Compound & Symmetry & Case & Method & Remark & Result \\
\hline
α-germanium telluride & R3m & Ir replacing Ge, with the pure elements as reservoirs & HSE & a hybrid suits this metal reservoir poorly; not checked against measurements & defect formation energy with E$_F$ halfway between the VBM and CBM 0.56 eV; ground-state defect charge for E$_F$ − E$_V$ = E$_g$/2 -3 e; formation energy in the +1 charge state with the Fermi level at the valence band maximum 0.36 eV; formation energy in the -3 charge state with the Fermi level at the valence band maximum 1.66 eV \\
monoclinic gallium(III) oxide & - & Mg interstitial, with the pure elements as reservoirs & rev-vdW-DF2 with HSE06 band edges & a lower state may be missing; not checked against measurements & defect formation energy with E$_F$ halfway between the VBM and CBM -1.80 eV; ground-state defect charge for E$_F$ − E$_V$ = E$_g$/2 2 e \\
In$_3$AlAs$_4$ & P-43m & Sn replacing In, an ordered alloy, with the pure elements as reservoirs & rev-vdW-DF2 with HSE06 band edges & not checked against measurements & defect formation energy with E$_F$ halfway between the VBM and CBM 0.21 eV; ground-state defect charge for E$_F$ − E$_V$ = E$_g$/2 1 e \\
β-MoSi2 & P6222 & interstitial Na, with the pure elements as reservoirs & r²SCAN with HSE06 band edges & an unsure finite-size correction; a lower state may be missing; not checked against measurements & defect formation energy with E$_F$ halfway between the VBM and CBM 8.28 eV; ground-state defect charge for E$_F$ − E$_V$ = E$_g$/2 0.00 e \\
FeSi-type ruthenium monosilicide & - & Te replacing Si, with the pure elements as reservoirs & HSE & an unsure finite-size correction; not checked against measurements & defect formation energy with E$_F$ halfway between the VBM and CBM 3.33 eV; ground-state defect charge for E$_F$ − E$_V$ = E$_g$/2 1 e; formation energy in the +2 charge state with the Fermi level at the valence band maximum 2.60 eV; formation energy in the +1 charge state with the Fermi level at the valence band maximum 2.96 eV; formation energy in the 0 charge state with the Fermi level at the valence band maximum 3.46 eV \\
anatase titanium dioxide & - & La replacing Ti, with the pure elements as reservoirs & r²SCAN with HSE06 band edges & not converged with the cell's size; not checked against measurements & defect formation energy with E$_F$ halfway between the VBM and CBM 3.37 eV; ground-state defect charge for E$_F$ − E$_V$ = E$_g$/2 -1 e \\
Pb2ZrTiO6 & R3m & Mo on Ti's site, with the pure elements as reservoirs & r²SCAN with HSE06 band edges & not checked against measurements & defect formation energy with E$_F$ halfway between the VBM and CBM 3.27 eV; ground-state defect charge for E$_F$ − E$_V$ = E$_g$/2 2 e \\
zinc-blende ZnSe & F-43m & Sb on Se's site, with the pure elements as reservoirs & rev-vdW-DF2 with HSE06 band edges & not checked against measurements & defect formation energy with E$_F$ halfway between the VBM and CBM 2.55 eV; ground-state defect charge for E$_F$ − E$_V$ = E$_g$/2 -1 e \\
B1 magnesium oxide & - & Bi replacing Mg, with the pure elements as reservoirs & HSE & not checked against measurements & defect formation energy with E$_F$ halfway between the VBM and CBM 7.26 eV; ground-state defect charge for E$_F$ − E$_V$ = E$_g$/2 1 e; formation energy in the +3 charge state with the Fermi level at the valence band maximum 0.87 eV; formation energy in the +2 charge state with the Fermi level at the valence band maximum 2.32 eV; formation energy in the +1 charge state with the Fermi level at the valence band maximum 3.99 eV; formation energy in the 0 charge state with the Fermi level at the valence band maximum 9.95 eV \\
macedonite (PTO) & - & Co interstitial, with the pure elements as reservoirs & HSE & a lower state may be missing; a hybrid suits this metal reservoir poorly; not checked against measurements & defect formation energy with E$_F$ halfway between the VBM and CBM 0.48 eV; ground-state defect charge for E$_F$ − E$_V$ = E$_g$/2 2 e; formation energy in the +3 charge state with the Fermi level at the valence band maximum -3.45 eV; formation energy in the +2 charge state with the Fermi level at the valence band maximum -2.67 eV; formation energy in the +1 charge state with the Fermi level at the valence band maximum -0.59 eV \\
B-Nb2O5 & C2/c & Ti on Nb's site, with the pure elements as reservoirs & HSE & a hybrid suits this metal reservoir poorly; not checked against measurements & defect formation energy with E$_F$ halfway between the VBM and CBM 0.44 eV; ground-state defect charge for E$_F$ − E$_V$ = E$_g$/2 -1 e; formation energy in the +3 charge state with the Fermi level at the valence band maximum -2.21 eV; formation energy in the +2 charge state with the Fermi level at the valence band maximum -1.24 eV; formation energy in the -1 charge state with the Fermi level at the valence band maximum 2.53 eV \\
hexagonal cadmium selenide & - & Mg replacing Cd, with the pure elements as reservoirs & r²SCAN+rVV10 with HSE06 band edges & not checked against measurements & defect formation energy with E$_F$ halfway between the VBM and CBM -1.43 eV; ground-state defect charge for E$_F$ − E$_V$ = E$_g$/2 0.00 e \\
inverse spinel zinc orthostannate & P4$_1$22 & P replacing Zn, on the 4c site with 4 O neighbours at a mean 1.99 Å, with the pure elements as reservoirs & r²SCAN with HSE06 band edges & an unsure finite-size correction; not checked against measurements & defect formation energy with E$_F$ halfway between the VBM and CBM -2.50 eV; ground-state defect charge for E$_F$ − E$_V$ = E$_g$/2 3 e \\
ferroelectric lithium tantalate & - & F interstitial, with the pure elements as reservoirs & rev-vdW-DF2 with HSE06 band edges & a lower state may be missing; not checked against measurements & defect formation energy with E$_F$ halfway between the VBM and CBM -0.48 eV; ground-state defect charge for E$_F$ − E$_V$ = E$_g$/2 -1 e \\
wurtzite cadmium sulphide & - & Na replacing Cd, with the pure elements as reservoirs & rev-vdW-DF2 with HSE06 band edges & not checked against measurements & defect formation energy with E$_F$ halfway between the VBM and CBM 0.23 eV; ground-state defect charge for E$_F$ − E$_V$ = E$_g$/2 -1 e \\
zinc-blende BP & F-43m & Co on B's site, with the pure elements as reservoirs & HSE & a hybrid suits this metal reservoir poorly; not checked against measurements & defect formation energy with E$_F$ halfway between the VBM and CBM 2.96 eV; ground-state defect charge for E$_F$ − E$_V$ = E$_g$/2 0.00 e; formation energy in the +1 charge state with the Fermi level at the valence band maximum 2.42 eV; formation energy in the 0 charge state with the Fermi level at the valence band maximum 2.96 eV; formation energy in the -1 charge state with the Fermi level at the valence band maximum 4.01 eV \\